Simulation summary

When Mg3Sn3S4Se2 in P3m1, #156 is calculated with PET-OMat-S (machine-learned potential), the formation energy is -0.86 eV atom⁻¹.

When Mg4RhAg in P4/mmm, #123 (pressurized to 4.5 GPa) is calculated with PET-OMAD-S (machine-learned potential), the volume is 16.6 Å³ per atom.

We ran RPA@r2SCAN on SrTiF6 in R-3m and found that its formation energy is -3.75 eV atom⁻¹.

When Hf2RuCu in Fm-3m, #225 (under uniaxial strain of +1.6% in the [110] direction, other dimensions fixed) is calculated with DFT-PBEsol (remark: without LO-TO splitting), the top zone-centre optical mode is 160 1/cm.

We ran DFT-PBEsol on Cs3K2AgSb2 in R-3m, #166 (under biaxial strain of -4.5% in the (0001) plane, other dimensions fixed) and found that its calculated energy gap is 1.38 eV.

We ran DFT-PBEsol on MgZrNi2 in Fm-3m, #225 and found that its average DOS within approximately ±0.2 eV of the Fermi level is 0.707 states/eV per atom, its average Fermi velocity is 4.599 10⁵ m/s, its orientationally averaged unscreened plasma frequency is 5.220 eV and its direction-averaged resistivity scaling figure of merit (ρ0λ) is 8.766 10⁻¹⁶ Ω m².

When Rb2Mg2PSb in P4mm, #99 is calculated with DFT-PBEsol, the Debye temperature from elastic wave velocities is 231.2 K.

When 15R-ZnS (biaxially strained by +3% in the (0001) plane) is calculated with PET-MAD-S 1.6 (machine-learned potential), the E(ε) − E(0) is 16.18 meV atom⁻¹ and the avg. in-plane stress (+ = tension) is 4.220 GPa.

When wurtzite MgSe in P63mc is calculated with ωB97X, the calculated smallest direct gap is 8.034 eV. Experimentally, MgSe (zinc blende, F-43m) has a band gap of 4.05 eV (300 K).

When KAgAu2Se2 in C2/m is calculated with HISS, the calculated smallest direct gap is 2.728 eV.

We ran DFT-HSE06 on RhCuAl2 in Fm-3m, #225 and found that its C44 is 104.2 GPa and its Poisson's ratio from the Hill-averaged bulk and shear moduli is 0.342.

When K2CdSiO4 in I-4, #82 is calculated with DFT (LDA), the calculated energy gap is 2.82 eV.

We ran PET-OMat-S (machine-learned potential) on Sc4HfAg in P4/mmm, #123 and found that its lowest ω_opt(Γ) (< 0 if imaginary) is 55.24 1/cm.

When BaRuAs in P4/nmm, #129 is calculated with MACE-MPA-0 (machine-learned potential), the lowest ω_opt(Γ) (< 0 if imaginary) is 55.63 1/cm.

When ZrCo3Si2 in P6/mmm, #191 is calculated with DFT-r2SCAN, the C33 is 462.2 GPa, the C44 is 132.0 GPa, the Poisson's ratio from the Hill-averaged bulk and shear moduli is 0.231, the longitudinal wave velocity of the polycrystalline aggregate is 7.589 km/s, the vt (polycrystal) is 4.488 km/s and the Debye temperature from elastic wave velocities is 636.6 K.

When SrAlF6 in Fm-3m, #225 is calculated with DFT (LDA) (remark: without LO-TO splitting), the top zone-centre optical mode is 635 1/cm.

When AuAlSSe in I212121 is calculated with r2SCAN+D3(BJ)-ATM+SOC (remark: doubtful: it includes the strain energy of another functional's geometry), the formation energy is -0.64 eV atom⁻¹.

When ScAlTe3 in P21/m, #11 is calculated with DFT-HSE06, the me* is 0.39 m_0.

We ran SevenNet-0 (machine-learned potential) on SrAg2Se2 in P-3m1 and found that its volume is 25.3 Å³ per atom.

When CdZn5S4Te2 in P3m1, #156 is calculated with DFT-PBEsol, the modulus of rigidity (Hill average) is 25.82 GPa, the E_Hill is 68.06 GPa, the C11 is 97.09 GPa, the C12 is 45.63 GPa, the C13 is 38.88 GPa and the C33 is 121.1 GPa.

We ran DFT-PBEsol on Rb2TeO4 in I4/mmm, #139 and found that its calculated smallest direct gap is 1.975 eV.

We ran DFT-PBEsol on KRbLaYTe4 in P2/m, #10 (biaxially strained by -0.8% in the (001) plane) and found that its E(ε) − E(0) is 0.795 meV atom⁻¹ and its avg. in-plane stress (+ = tension) is -0.433 GPa.

We ran HSE06+BSE on geikielite (MgTiO3) in R-3, #148 (biaxially strained by +1% in the (11-20) plane) and found that its binding energy of the first direct exciton is 0.920 eV, its energy of the lowest optically active exciton is 4.356 eV and its refractive index at 589 nm including excitonic effects is 2.225. In experiments on unstrained MgTiO3 (geikielite (hexagonal), R-3), the refractive index is 2.19 (mean index).

We ran DFT-HSE06 on B7N4P3 in I-4m2 (at 1.5 GPa) and found that its calculated smallest direct gap is 1.655 eV.